{"formula": "BeO (beryllia)", "sg": "#186", "case": "cleavage along the (0001) plane, wurtzite structure, stepped cleavage in a 5.39 × 5.39 Å surface cell at 60°", "xc": "r2SCAN+rVV10 on r2SCAN geometries", "remark": "not checked against measurements; may depend on the slab's thickness", "Griffith work of fracture after relaxation (both fracture surfaces together, lowest-energy structure identified by r2SCAN) [J m⁻²]": 4.82}
{"formula": "PbSe", "sg": "Fm-3m", "case": "cleavage on the (110) plane, cut between atomic planes 2.18 Å apart, with Pb and Se outermost on both sides", "xc": "r2SCAN+rVV10 on r2SCAN geometries", "remark": "not checked against measurements", "relaxed work of separation W_sep in the 1×1 surface cell (both surfaces combined) [J m⁻²]": 1.036, "unrelaxed work of separation (both surfaces combined) [J m⁻²]": 1.406, "peak cohesive stress in unrelaxed cleavage, approximated by the stress at r2SCAN's peak-stress opening [GPa]": 7.46}
{"formula": "CuZn", "sg": "#221", "case": "cleavage along the (100) plane, interlayer spacing 1.46 Å at the cut, Zn termination on one face and Cu on the other", "xc": "PBEsol on rescaled r2SCAN geometries", "remark": "not checked against measurements", "relaxed work of separation W_sep in the 1×1 surface cell (both surfaces combined) [J m⁻²]": 3.34, "unrelaxed work of separation (both surfaces combined) [J m⁻²]": 3.41, "peak cohesive stress in unrelaxed cleavage, approximated by the stress at r2SCAN's peak-stress opening [GPa]": 19.4}
{"formula": "Co (cobalt)", "sg": "#194", "case": "(0001) cleavage with Cr replacing Co atoms at the fracture plane, 4.78 Cr atoms/nm² (1 per 4 primitive surface cells), charge-neutral supercell, cleaved between atomic layers 1.98 Å apart", "xc": "r2SCAN on rescaled PBEsol geometries", "remark": "not checked against measurements", "relaxed cleavage energy (sum over both faces) [J m⁻²]": 4.29}